DFT results

La2Sn5 (Cmmm), relaxed using the r2SCAN functional, a the shortest axis and b the longest by PBEsol + Boltzmann transport with a constant mean free path (remark: the same calculation in r2SCAN missed its lab check; so anisotropic that a polycrystal's value can lie far from the mean) → apparent carrier concentration from the magnitude of the mean Hall coefficient at 295 K 2.12 ×10²² cm⁻³, Hall mobility at 295 K divided by the mean free path in nm 1.14 cm²/Vs
amorphous In-Zn oxide (In:Zn = 1:1), O atom (neighbours In at 2.15 Å (which has 5 O), In at 2.25 Å (6 O), In at 2.30 Å (5 O), In at 2.44 Å (6 O); 2.31 Å from the defect) at interstitial H (charge -1; as H on metal; nearest metals In at 1.7 Å, In at 1.9 Å, In at 2.7 Å, In at 2.8 Å and In at 3.4 Å) by r²SCAN (remark: such values missed their lab check; a learned potential made the glass; usually not the lowest form at this charge) → ¹⁷O QCC (C_Q) 2.53 MHz, asymmetry ηQ of the quadrupole coupling tensor 0.35
(101) surface of α-cristobalite SiO2 with a single-silanol density of 4.9 nm⁻², N atom (in C4H11NSi; bonded to 2 C and Si; accepting an H bond from O) of the adsorbed product of the step O-SiMe2(NMe2)* + H → O-SiMe(NMe2)(CH2)* + H2 (earlier: SiMe2(NMe2)2 binds at O-H and loses NMe2 as HNMe2), at a coverage of 0.61/nm² by HSE06 ΔSCF on r²SCAN+rVV10 geometries (remark: its lab check passed, but had no case like this; the product may have lower forms) → N 1s XPS binding energy referred to the vacuum level of the surface before adsorption and calibrated to a single measured peak 404.59 eV
cubic indium oxide, Cu substitutional on In, S6 In site, q = 0, 2 unpaired spins by PBEsol (partly with r²SCAN force constants) + T-matrix and Boltzmann transport (remark: the same calculation in r2SCAN missed its lab check; leaves out scattering by the defect's spin or reorientation) → threshold defect concentration (10% decrease in lattice thermal conductivity κ_lat, 300 K) 2.7e+20 per cm³
silicon (Si), interstitial Ge, M_tot = 1 μ_B at q = +1, M_tot = 0 μ_B at q = 0, metastable state at q = +1 by HSE (remark: one charge is never the lowest (negative U); such barriers missed their lab check, and real ones can be far lower) → Marcus-theory energy barrier to electron capture, initial charge +1 0.26 eV, nonradiative hole capture barrier in the Marcus approximation, charge state 0 before capture 0.00 eV
Pt(MeCp)Me3 adsorbed on bare TiN(111), ending in Ti, not dissociated, surface concentration 1.08E14 cm-2 by r²SCAN+rVV10 (remark: partly dissociated, with a bond stretched by over 18%; the slab's magnetism is unchecked; the slab's magnetism is probably much exaggerated; at best metastable, as a reacted form is lower in r2SCAN+rVV10) → minimum C-Ti distance between adsorbate C and surface Ti 2.06 Å, minimum H-Ti distance between adsorbate H and surface Ti 2.00 Å, largest change in d(Pt–C) from the free to the adsorbed molecule 1.212 Å, largest adsorption-induced change in C-C bond length 0.113 Å, largest change in d(C–H) from the free to the adsorbed molecule 0.066 Å
interstitial C at the coincidence interface of tetragonal MoSi2(110) with Ti(0001), A = 0.71 nm² per solute, coincidence lattice of 4:9 surface meshes, azimuthal rotation 0.1°, Ti strained by 2.8% and 2.5% by r²SCAN (remark: not checked against measurements; an idealized interface, with no sites tried inside the Ti) → E_seg,min (bulk interstitial reference in MoSi2, negative = bound) -5.36 eV
vacant O site near the boundary between non-crystalline SiO2 and non-crystalline InGaZnO4, 5.9 Å into the amorphous SiO2 from interface 2, total charge 0, reaction: Si-Si + HF → Si-F + H-Si by HSE (remark: one path at one site in one model; the reactants have a lower arrangement; not checked against measurements) → energy of the initial state with respect to the neutral site plus free HF -0.09 eV